Calculated properties

When LaNi3Cu2 (P6/mmm, No. 191) is calculated with r²SCAN, the mean Bader charge (La) is 1.49 e, the mean Bader charge (Ni) is -0.34 e and the mean Bader charge (Cu) is -0.24 e.